Computed values

When Ta2CrRh9 (P-3m1) is calculated with r²SCAN+rVV10, the computed band-gap energy is 0.0 eV.

When In2Al3N5 (R-3m) (at 7.5 GPa) is calculated with r2SCAN meta-GGA (remark: without LO-TO splitting), the highest-frequency Γ mode without LO–TO splitting is 774 cm-1.

We ran DFT (PBEsol) on Ba6SrMg2Ca3 (Imm2, orthorhombic) and found that its bulk modulus is 13 GPa.

When K2Li2SeTe (P4mm) (-1.2% uniaxial strain along [110]) is calculated with r2SCAN meta-GGA, the average volume per atom is 27 Å3/atom.